1. double perovskite Ba2MnMoO6 (space group Fm-3m): DFT-r2SCAN magnetic moment per atom 0.5 Bohr magnetons per atom
2. trigonal Mn<sub>2</sub>Sb<sub>2</sub>Te<sub>5</sub> (space group No. 164), +1.5% [11-20] uniaxial strain, lateral dimensions fixed: PBE+D3(BJ) magnetic moment per atom 1.1 Bohr magnetons per atom
3. orthorhombic CoCuFe<sub>3</sub>Pd (space group No. 38): DFT-r2SCAN magnetic moment per atom 1.8 Bohr magnetons per atom
4. Sr2RuNbO6 (space group P4/mmm), +1% uniaxial strain along [110]: PW91 magnetic moment per atom 0.1 Bohr magnetons per atom
5. hexagonal Cr<sub>3</sub>Na<sub>2</sub>O<sub>8</sub>Sn (space group No. 186): PBE+U magnetic moment per atom 0.6 Bohr magnetons per atom
6. vanadium dioxide(R): DFT (LDA) magnetic moment per atom 0.3 Bohr magnetons per atom
7. P<sub>2</sub>S<sub>6</sub>TiV, sheet, both in-plane lattice constants changed by -1.6%: DFT-PBE (remark: doubtful) magnetic moment per atom 0.1 Bohr magnetons per atom
8. tetragonal LiFeAs (lithium iron arsenide) (space group No. 129), ferromagnetic (110) sheets with alternating magnetization: DFT-PBE magnetic moment per atom 0.0 Bohr magnetons per atom